With r²SCAN, we obtain for mode I cleavage on (110) in VAl$_3$ (vanadium trialuminide) (I4/mmm) (D0₂₂, cleaved between planes 1.32 Å apart, Al-terminated on one face and V+Al-terminated on the other) (remark: r2SCAN probably overstates the clean faces' magnetism) an unrelaxed separation energy at an opening displacement of 1.4 Å of 3.000 J/m², an unrelaxed separation energy at an opening displacement of 1.9 Å of 3.518 J/m², an unrelaxed separation energy at an opening displacement of 2.6 Å of 3.847 J/m², an unrelaxed separation energy at an opening displacement of 3.6 Å of 4.028 J/m² and an ideal work of separation (rigid, fully separated) of 4.107 J/m². Calculations on cleavage on the (11-20) plane of C (P63/mmc) (graphitic structure, cut between atomic planes 1.23 Å apart) with r2SCAN+rVV10 yield an unrelaxed separation energy at an opening displacement of 1.05 Å of 10.032 J/m², an unrelaxed separation energy at an opening displacement of 1.4 Å of 12.123 J/m², an unrelaxed separation energy at an opening displacement of 1.9 Å of 12.723 J/m², an unrelaxed separation energy at an opening displacement of 2.6 Å of 12.885 J/m², an unrelaxed separation energy at an opening displacement of 3.6 Å of 12.978 J/m² and an ideal work of separation (rigid, fully separated) of 13.064 J/m². With r²SCAN, we obtain for cleavage on the (110) plane of CeO2 (Fm-3m) (fluorite-type structure, cut between atomic planes 1.92 Å apart, with Ce and O outermost on both sides) an unrelaxed separation energy at an opening displacement of 1.05 Å of 1.722 J/m², an unrelaxed separation energy at an opening displacement of 1.4 Å of 2.160 J/m², an unrelaxed separation energy at an opening displacement of 1.9 Å of 2.550 J/m², an unrelaxed separation energy at an opening displacement of 2.6 Å of 2.810 J/m², an unrelaxed separation energy at an opening displacement of 3.6 Å of 2.933 J/m² and an ideal work of separation (rigid, fully separated) of 2.975 J/m².